r²SCAN+rVV10 gives CSe2 (space group P4_2/mnm) (initial structure: P41212) (remark: doubtful: it includes the strain energy of another functional's geometry) a total energy with respect to the P42/mnm structure of -7.84 meV/atom.

HSE06+D3 gives CO2 (space group Pbcn) a total energy with respect to the P42/mnm structure of 4.30 meV/atom.

GGA-PBEsol gives BeO (space group F-43m) a total energy with respect to the P42/mnm structure of -12.34 meV/atom.